compound & symmetry & functional & remark & ΔE_mix vs. R3m Ta3Fe8Sn and R3m Ta3Co8Sn [meV per atom] \\
\hline
Ta3Fe7CoSn & R3m, rhombohedral & DFT-r2SCAN & doubtful: it includes the strain energy of another functional's geometry & 5.930 \\